Q: What does optB88-vdW give for C<sub>4</sub>H<sub>3</sub>N<sub>3</sub> (space group Pc)?
A: The calculated direct gap E<sub>g</sub>,dir is 4.378 eV.

Q: What does TASK give for RbKC2O2 (space group Cmcm) (-1.5% uniaxial strain along [010])?
A: The calculated direct gap E<sub>g</sub>,dir is 5.024 eV.

Q: What does PBEsol+D3 give for AsS2 (space group C2/m) (-1% uniaxial strain along [010])?
A: The calculated direct gap E<sub>g</sub>,dir is 1.316 eV.

Q: What does WC give for Mg<sub>2</sub>Cu<sub>4</sub>SiGeS<sub>6</sub>Se<sub>2</sub> (space group Cm) (at 10 GPa)?
A: The calculated direct gap E<sub>g</sub>,dir is 1.374 eV.

Task: estimate the HSE03 result for carbon bisulfide (CS<sub>2</sub>) (space group P4<sub>2</sub>/mnm) (at 1 GPa).
Answer: calculated direct gap E<sub>g</sub>,dir 3.482 eV

Q: What does HSE06 give for Hg3Zn2Se5 (space group Cm) (+3% uniaxial strain along [100])?
A: The calculated direct gap E<sub>g</sub>,dir is 0.542 eV.

Q: What does HSE06 give for Ca<sub>4</sub>ZnS<sub>5</sub> (space group R-3m)?
A: The calculated direct gap E<sub>g</sub>,dir is 3.866 eV.

Task: estimate the PBEsol result for InGa<sub>6</sub>P<sub>7</sub> (space group I-4m2) (-1% biaxial strain in the (110) plane).
Answer: calculated direct gap E<sub>g</sub>,dir 1.241 eV

Q: What does DD-r2SCANH give for SrCa2MoN4 (space group Pmn21)?
A: The calculated direct gap E<sub>g</sub>,dir is 4.304 eV.

Task: estimate the WC result for caesium lead triiodide (CsPbI<sub>3</sub>) (space group Cmcm) (+0.8% biaxial strain in the (001) plane).
Answer: calculated direct gap E<sub>g</sub>,dir 2.231 eV

Task: estimate the r2SCAN+D3(BJ)+SOC result for C2H3AuClN (space group P21/m) (at 2 GPa).
Answer: calculated direct gap E<sub>g</sub>,dir 3.328 eV

Task: estimate the HISS result for yttrium oxytelluride (Y<sub>2</sub>O<sub>2</sub>Te) (space group I4/mmm) (on the lattice of U2O2Te).
Answer: calculated direct gap E<sub>g</sub>,dir 3.479 eV

Task: estimate the r2SCANh result for In<sub>4</sub>Ga<sub>2</sub>Sb<sub>3</sub>As<sub>3</sub> (space group P-4m2).
Answer: calculated direct gap E<sub>g</sub>,dir 0.375 eV

Q: What does HSE06+D3(BJ) give for HfTi<sub>2</sub>S<sub>2</sub>Se<sub>4</sub> (space group P3m1) (remark: doubtful)?
A: The calculated direct gap E<sub>g</sub>,dir is 0.628 eV.

Q: What does PBE0-1/3 give for Sc3O4Br (space group P4/mmm)?
A: The calculated direct gap E<sub>g</sub>,dir is 4.587 eV.

Task: estimate the vdW-DF3-opt2 result for Ca<sub>2</sub>PbBr<sub>6</sub> (space group P-31m).
Answer: calculated direct gap E<sub>g</sub>,dir 3.572 eV